Q: What does mTASK give for CdSr₂O₃ in Immm, orthorhombic (remark: doubtful)?
A: The directional harmonic mean hole mass ⟨1/m_h*⟩⁻¹ is 1.171 m_0.

Q: What does BEEF-vdW give for Ni₈Co₂FeMn in Fmm2, orthorhombic?
A: The ΔE_f is -0.03 eV/atom.